1. Bi2Se3O10 (C2/c), P substituting for Se (3-fold site), 1 in 6: DFT (PBEsol) substitution energy -3.5 eV
2. monoclinic Nb3Ti5C2N6 (Pm), Hf substitutional on Nb (next to 1 C and 5 N), 1 out of 6: r²SCAN+SOC (remark: doubtful: it includes the strain energy of another functional's geometry) substitution energy -1.3 eV
3. trigonal Zr2HfS4Se2 (P3m1), La substitutional on Hf, 1 out of 4: r²SCAN+D3(BJ) (remark: doubtful) substitution energy 1.0 eV
4. In7GaAs8 (P2), Ge substituting for As (site 4 of 4), 1 in 16: hybrid DFT (HSE06) substitution energy 1.6 eV
5. trigonal titanium platinum sulfide TiPtS4 (P-3m1), In substitutional on Ti, 1 out of 4: SCAN (remark: doubtful: it includes the strain energy of another functional's geometry) substitution energy 3.9 eV
6. tetragonal V-Al compound V3Al (P4/mmm), Cr substitutional on vanadium (9-fold site), 1 out of 24: MS-B86bl (remark: doubtful: it includes the strain energy of another functional's geometry) substitution energy 0.5 eV
7. monoclinic lanthanum zirconium tantalum nitride LaZrTaN3 (P21/m), P substitutional on N (4-fold site), 1 out of 12: hybrid DFT (HSE06) substitution energy 2.3 eV
8. tetragonal cadmium chromium sulfide CdCr2S4 (I41/amd), Sb substitutional on Cd, 1 out of 4: PET-OMat-S (machine-learned potential) substitution energy 1.9 eV
9. smirnite (Bi2TeO5), P substitutional on Bi (3-fold site), 1 out of 8: rVV10 substitution energy -0.6 eV
10. orthorhombic Sc4Se3S (Cmmm), P substitutional on Se (site 2 of 2), 1 out of 12: hybrid DFT (HSE06) substitution energy -0.4 eV
11. Au7In3 (P-3c1), Hg substituting for Au (next to 7 Au and 3 In), 1 in 42: DFT-LDA (remark: doubtful: it includes the strain energy of another functional's geometry) substitution energy 0.4 eV
12. D022 Al3V (I4/mmm), Cd substitutional on vanadium, 1 out of 9: DFT (r2SCAN) substitution energy 3.2 eV
13. trigonal barium vanadium oxide Ba5V5O14 (P-3m1), As substitutional on O (2-fold site), 1 out of 14: DFT (r2SCAN) substitution energy 4.4 eV
14. 2H β-GaSe, Pt substitutional on Ga, 1 out of 16: PET-OMat-S+D3(BJ) (machine-learned potential) substitution energy 2.1 eV
15. CuFeCoGe2 (P2/c), Li substituting for Cu, 1 in 6: SevenNet-l3i5 (machine-learned potential) substitution energy -0.4 eV
16. stannite-type ZnCu2GeTe4, Co substitutional on Zn, 1 out of 4: PET-OMat-S+D3(BJ) (machine-learned potential) substitution energy 1.1 eV
17. Ge (P-3m1), Cr substituting for Ge, 1 in 36: DFT (r2SCAN) (remark: doubtful) substitution energy 1.7 eV
18. Pd5CuIn2 (Pbam), Pt substituting for Cu, 1 in 4: PET-OMat-S (machine-learned potential) substitution energy 0.0 eV
19. MgRh2Zn3Si2 (P3m1), Bi substituting for Si (site 1 of 2), 1 in 8: BEEF-vdW substitution energy 1.8 eV
20. Ba3V4O13 (C2/c), H substituting for O (site 1 of 7), 1 in 26: DFT (PBEsol) substitution energy 5.1 eV
21. orthorhombic La-Cu-In compound LaCu10In (Pmmm), Pt substitutional on Cu (site 3 of 5), 1 out of 20: vdW-DF2 (remark: doubtful: it includes the strain energy of another functional's geometry) substitution energy -0.9 eV
22. tetragonal NaRb5O2Te (P4/mmm), Cl substitutional on Te, 1 out of 4: r²SCAN+D3(BJ) substitution energy -0.8 eV
23. orthorhombic GaSBr (Pmn21), Al substitutional on Ga, 1 out of 8: MS0 (remark: doubtful: it includes the strain energy of another functional's geometry) substitution energy -1.4 eV
24. full-Heusler AlFeCo2, Zn substitutional on Al, 1 out of 8: DFT (r2SCAN) substitution energy 1.5 eV